* Ti3VN3 (Cm), spin-orbit: if heavy: anisotropic Eliashberg theory in r²SCAN Tc (anisotropic Eliashberg, r2SCAN, any SOC correction included) 0.8 K
* AsNiZn (F-43m), spin-orbit: if heavy: anisotropic Eliashberg theory in r²SCAN Tc (anisotropic Eliashberg, r2SCAN, any SOC correction included) 3.2 K
* C3Nb2Zr (Immm), spin-orbit: if heavy: anisotropic Eliashberg theory in r²SCAN Tc (anisotropic Eliashberg, r2SCAN, any SOC correction included) 9.6 K
* 211 MAX phase AlCTi2: anisotropic Eliashberg theory in r²SCAN Tc (anisotropic Eliashberg, r2SCAN, any SOC correction included) 0.0 K
* Si2Tc4Y (Cmmm), spin-orbit: if heavy: anisotropic Eliashberg theory in r²SCAN Tc (anisotropic Eliashberg, r2SCAN, any SOC correction included) 8.4 K
* Al4Ga3 (R-3m), spin-orbit: if heavy: anisotropic Eliashberg theory in r²SCAN Tc (anisotropic Eliashberg, r2SCAN, any SOC correction included) 3.6 K
* B2CNb2 (R-3m), spin-orbit: if heavy: anisotropic Eliashberg theory in r²SCAN Tc (anisotropic Eliashberg, r2SCAN, any SOC correction included) 12.0 K
* B6Ni2Y3 (Immm), spin-orbit: if heavy: anisotropic Eliashberg theory in r²SCAN Tc (anisotropic Eliashberg, r2SCAN, any SOC correction included) 0.8 K
* vanadium disilicide (VSi2) (Ccce), spin-orbit: if heavy: anisotropic Eliashberg theory in r²SCAN Tc (anisotropic Eliashberg, r2SCAN, any SOC correction included) 0.5 K
* Al3B8 (Fmmm), spin-orbit: if heavy: anisotropic Eliashberg theory in r²SCAN Tc (anisotropic Eliashberg, r2SCAN, any SOC correction included) 4.6 K
* N5ScTi4 (R-3m): anisotropic Eliashberg theory in r²SCAN Tc (anisotropic Eliashberg, r2SCAN, any SOC correction included) 8.6 K
* Li2RuSi3 (P63/mmc), spin-orbit: if heavy: anisotropic Eliashberg theory in r²SCAN Tc (anisotropic Eliashberg, r2SCAN, any SOC correction included) 22.0 K
* B10C2LiMg5 (Amm2), spin-orbit: if heavy: anisotropic Eliashberg theory in r²SCAN Tc (anisotropic Eliashberg, r2SCAN, any SOC correction included) 8.0 K
* rock-salt zirconium nitride, spin-orbit: if heavy: anisotropic Eliashberg theory in r²SCAN Tc (anisotropic Eliashberg, r2SCAN, any SOC correction included) 14.3 K
* CaRh2P2 (I4/mmm), spin-orbit: if heavy: anisotropic Eliashberg theory in r²SCAN Tc (anisotropic Eliashberg, r2SCAN, any SOC correction included) 3.3 K
* 9R Li (R-3m): anisotropic Eliashberg theory in r²SCAN Tc (anisotropic Eliashberg, r2SCAN, any SOC correction included) 0.2 K